Computed values

At the optB88-vdW//r2SCAN+rVV10 level, isopropoxodimethylaluminium adsorbed on a full inhibitor layer of bis(dimethylamino)dimethylsilane (bound by SiMe2(NMe2)2 + H* → SiC4H12N* + C2H7N; 2.1 per nm²) on a-SiO2 with a surface OH coverage of 4.1 per nm² (1.45 nm² cell) (remark: not checked against measurements; one patch of a glass that a learned potential made; the slab has a lower form) shows a molecular adsorption energy (negative if bound) of -1.46 eV. At the transition-state theory on HSE06-D3(BJ)//r2SCAN+rVV10 with a ωB97M-V cluster correction level, the etch step (*Si)2(*SiH)Si(NH2) + H2O(g) + H2O(g) → (*Si)2(*SiH)Si(OH) + H2O(g) + NH3(g) (H2O replacing NH2, with a second H2O as the proton's relay) on NH2/H-terminated Si(100)-(2×1) (one of each per dimer, all NH2 on one side of the row) (1.18 nm² cell) (remark: r2SCAN+rVV10 missed its lab check on barriers) shows a log10(k/s⁻¹) for barrier crossing from the adsorbed state at 25 °C of -6.0, a log10(k/s⁻¹) for barrier crossing from the adsorbed state at 250 °C of 0.9 and a log10(k/s⁻¹) for barrier crossing from the adsorbed state at 600 °C of 4.5. At the r2SCAN+rVV10 level, EtNH2 adsorbed on hydroxylated anatase TiO2(001), with 4.7 terminal OH per nm² (coverage 0.78 per nm², intact) (remark: the real surface's reconstruction is left out; at best metastable, as a reacted form is lower in r2SCAN+rVV10) shows a closest bonding distance of adsorbate N to surface Ti of 2.25 Å and a largest C-N bond length change, adsorbed minus free molecule of 0.017 Å. At the DFT (r2SCAN) level, ZnO (hexagonal, P63mc) with 6.25% F occupancy on the O site (2.6×10²¹ cm⁻³) (periodic array of neutral dopants, at the undoped r2SCAN lattice, no spin-orbit coupling) (remark: not checked against measurements) shows a calculated band gap of the pristine host of 1.232 eV. At the r2SCAN + Boltzmann transport with a constant mean free path level, Ba3Sn5 (Cmcm) (r2SCAN structure, axes b < a < c) (remark: this method missed its lab check; the bands' parts of the mean Hall coefficient nearly cancel, so unequal scattering could change even its sign) shows a low-field ordinary Hall constant at 295 K for a field applied along the a direction (positive if hole-like) of 3.59 ×10⁻¹⁰ m³/C, an ordinary low-field Hall coefficient RH for B ∥ b at 295 K (negative for electrons) of 8.81 ×10⁻¹⁰ m³/C, an ordinary Hall coefficient R0 in the low-field limit (T = 295 K, H ∥ c, negative for electrons) of -2.13 ×10⁻¹⁰ m³/C and an ordinary RH at 295 K (low-field limit, directional average, negative if electron-like) of 3.43 ×10⁻¹⁰ m³/C. At the scalar-relativistic LDA level, the phosphorus–tantalum neutral-atom pair in isolation (lowest electronic state found, relative to the separate atoms) (remark: not checked against measurements; lacks spin-orbit coupling, which matters here) shows a pair interaction energy at an interatomic distance of 0.9 Å of 187.3 eV, a pair interaction energy at an interatomic distance of 1 Å of 117.1 eV, a pair interaction energy at an interatomic distance of 1.1 Å of 72.96 eV, a pair interaction energy at an interatomic distance of 1.2 Å of 45.49 eV, a pair interaction energy at an interatomic distance of 1.3 Å of 28.29 eV and a pair interaction energy at an interatomic distance of 1.4 Å of 16.64 eV. At the r2SCAN+rVV10//rev-vdW-DF2 level, Al(N(CH3)2)F/Al3Ti(110) (Al termination) (remark: the same calculation in rev-vdW-DF2 missed its lab check) shows a formation energy referenced to solid Al and gas-phase CH4, NH3, HF and H2 of -1.38 eV. According to B2GP-PLYP-D3(BJ)//ωB97X-D3(BJ), the gas-phase dissociative ionization e⁻ + GeMeCl3 → GeMeCl2⁺ + Cl + 2 e⁻ (remark: not checked against measurements) has a thermodynamic threshold (T = 0 K) of 11.64 eV.